Calculated properties

| Crystal | Symmetry | System | Method | Remark | Isotropic hyperfine coupling constant of ⁶⁷Zn [MHz] | Axial hyperfine parameter b(⁶⁷Zn) (where A∥ = a + 2b) [MHz] |
|---|---|---|---|---|---|---|
| IGZO (InGaZnO$_{4}$) | P2/m, #10 | complex of a Sn-on-In substitution and Zn on the Ga site (SnIn–ZnGa), Ga and Zn ordered in rows, charge +1, spin 1/2, on the In site with 6 O at a mean 2.19 Å, about Cs symmetry, nucleus: Zn with 5 O at 1.96 to 2.19 Å, 2.07 Å from the atom with the most spin, mean of 2 alike | r²SCAN on HSE06 geometries | the isotropic part lacks core polarization | -14.0 | -1.37 |
| wurtzite zinc(II) oxide | P6$_{3}$mc, #186 | Ru-on-Zn substitution (RuZn), charge +1, spin 5/2, about C3v symmetry, nucleus: Zn with 4 O at 1.95 to 2.02 Å, 3.29 Å from the atom with the most spin, mean of 3 alike | r²SCAN on HSE06 geometries | the isotropic part lacks core polarization | 0.62 | 0.23 |